Simulation summary

When LaYAl2O6 (space group Imm2) (+1.6% uniaxial strain along [100], other dimensions held) is calculated with GGA-PBEsol, the me* is 0.78 m0.
When CaPdAs (space group P-6m2) is calculated with GGA-PBEsol, the elastic-constant Debye temperature TD is 272.7 K.